[r²SCAN+rVV10] trigonal Sn₃Ge₄C in P3m1, (112̄0) slab, 10.1 Å thick film: density of states N(E) averaged over approximately E_F ± 0.2 eV = 0.265 states/eV per atom